At the HSE06 hybrid DFT level, ordered MoS0.5Te1.5 (Pmm2) shows a computed widest gap in the density of states around EF of 0.793 eV and a computed gap between the highest occupied and lowest unoccupied levels of 0.793 eV.
At the DFT (PBEsol) level, the (100) facet of UNi2P2 (I4/mmm) (film 3.7 angstroms in thickness) shows a magnetization M of 0.55 μB/atom.
According to PET-OMat-S (machine-learned potential), Al substituting for Si in Nb2MnSi2 (P4/mbm) (1 in 12) (remark: not the ground state) has a ΔE_sub of 0.87 eV.
At the DFT (PBEsol) level, the (100) surface of HfNiSi3 (Cmmm) (5.8 Å film) shows a surface formation energy of 1.70 J/m^2.
According to r2SCAN meta-GGA, the point defect F_O (site 3 of 3) in Ca3Cu2O5 (Immm) (10% F-doped) (remark: doubtful: the average over energy may be far from the value at the Fermi level itself, and can even change the other way) has a density of states within about 0.4 eV of the Fermi energy of 0.179 states/eV per atom.
According to r²SCAN+SOC, the neutral point defect Va_Ti in Hf5TiN6 (P-6m2) (supercell size: 48 atoms) has a density of states within about 0.4 eV of the Fermi energy of 0.250 states/eV per atom.
At the BEEF-vdW level, the point defect Al_Ga (next to 4 Ga and 8 Ni) in Ni5Ga3 (Cmmm) (1 in every 12 substituted) shows a density of states within about 0.4 eV of the Fermi energy of 0.463 states/eV per atom.
At the r²SCAN+D3(BJ)-ATM level, Al substituting for V in Ta2VO6 (P42/mnm) (1 in 4) (remark: not the ground state; doubtful: the moment doesn't fit the electron count, so bands are partly filled on this k-mesh) shows a total magnetic moment per cell of 8.636 μ_B and a maximum local spin moment of 2.192 μ_B.
At the HSE06 hybrid DFT level, LuPdAl (P31m) shows a density of states within about 0.4 eV of the Fermi energy of 0.512 states/eV per atom.
At the HSE06 hybrid DFT level, the point defect S_O (site 6 of 6) in ordered PbHf0.5Ti0.5O3 (P-1) (1 in every 24 substituted) shows a lattice constant a of 3.883 Å, a length of lattice vector b of 9.214 Å, a lattice parameter c of 9.795 Å, an average distance from the dopant site to its 2 nearest neighbors of 2.539 Å and a per-atom volume change ΔV/V0 of 4.703 %.
According to DFT (PBEsol), a neutral P vacancy (next to 1 Ag, 2 Hg and 1 P) in Ag5Hg4P8Cl5 (C2/m) (44-atom cell, from the pure elements) has a ΔEf of 2.25 eV.
According to DFT (PBEsol), the point defect Ga_Al in AlTaC2 (P3m1) (1 in every 9 substituted) has a ΔE_sub of 1.69 eV.
According to DFT-LDA, the (100) surface of orthorhombic LaYO3 (Pnma) (12.1 Å film) has an ionization energy of 5.52 eV.
At the DFT (PBEsol) level, ordered Ta1.5Nb0.5S5 (P1) shows a volume per atom of 20.4 Å3/atom.
At the rev-vdW-DF2 level, the (11-20) facet of cesium dibromoiodide (CsIBr2) (R-3m) (film 12.8 angstroms in thickness) shows a CBM depth below vacuum of 4.21 eV.
At the HSE06 hybrid DFT level, a neutral W vacancy (site 4 of 4) in TaW4MoN6 (P3m1) (48-atom cell) shows a density of states within about 0.4 eV of the Fermi energy of 0.438 states/eV per atom.
According to vdW-DF3-opt2, GaAl4N5 (I4/m) (remark: doubtful) has a hole effective mass mh* harmonically averaged over directions of 0.596 m₀.
According to r2SCAN meta-GGA, a neutral Si vacancy in Sr3VSi2O8 (P-3m1) (42-atom cell, from the pure elements) has a ΔEf of 5.37 eV.
At the r2SCAN meta-GGA level, the (110) facet of Sc4TiN5 (I4/mmm) (film 6.6 angstroms in thickness) shows an average nearest-neighbor distance of 2.151 Å, a vertical distance between the film's topmost and bottommost nuclei of 4.443 Å and a minimum nearest-neighbour distance of 1.980 Å.
At the HISS level, beta-potassium tetrahydroborate shows a computed direct gap Eg,dir of 8.063 eV.
According to r²SCAN+SOC, Mg2Ga (P-62m) has a density of states within about 0.2 eV of the Fermi energy of 0.292 states/eV per atom.
At the r2SCAN meta-GGA level, the point defect O_F (site 1 of 2) in In2TiF6 (C2/m) (1 in every 18 substituted) (remark: doubtful: it includes the strain energy of another functional's geometry) shows a ΔE_sub of 1.28 eV.
At the LAK level, the point defect Fe_Nb in lithium orthoniobate (Li3NbO4) (I-43m) (1 in every 4 substituted) shows a total magnetic moment per cell of 3 μ_B and a maximum local spin moment of 2.523 μ_B.
At the HSE06 hybrid DFT level, the point defect Ta_Nb (site 3 of 3) in a sheet of Nb3ReSe8 (1 in every 9 substituted) (remark: doubtful: the cell isn't fully relaxed) shows a ΔE_sub of 0.13 eV.
At the DFT-LDA level, the point defect Br_Te in a sheet of zirconium monotelluride (ZrTe) (1 in every 18 substituted) (remark: doubtful) shows a work function Φ of 3.93 eV.
According to r2SCAN meta-GGA, the (100) facet of CaIrSn (P4/nmm) (film 6.6 angstroms in thickness) has a surface formation energy of 0.92 J/m^2.
According to r2SCAN meta-GGA, the (100) facet of BaSF (C2/m) (film 11.7 angstroms in thickness) has a surface formation energy of 0.70 J/m^2.
According to WC, the (110) facet of Ti2MoMn3 (P4/mmm) (film 8.3 angstroms in thickness) (remark: doubtful: it includes the strain energy of another functional's geometry) has a surface formation energy of 3.08 J/m^2.
At the HSE06 hybrid DFT level, PbGe3Si14C2 (Pm) (remark: doubtful: it includes the strain energy of another functional's geometry) shows an energy relative to the composition-weighted average of Ge2Si7C and Pb2Si7C in their R3m forms of 40.15 meV/atom.
At the r²SCAN+SOC level, the (11-20) facet of RaCd2Sb2 (P-3m1) (film 12.0 angstroms in thickness) shows a computed direct gap Eg,dir of 0.646 eV.
At the SevenNet-0 (machine-learned potential) level, Fe2Mo (P6_3/mmc) shows a volume per atom of 12.1 Å3/atom.
According to PET-MAD-S 1.6 (machine-learned potential), Ca2Ag2Al5Ga (Amm2) has a formation energy of -0.34 eV/atom.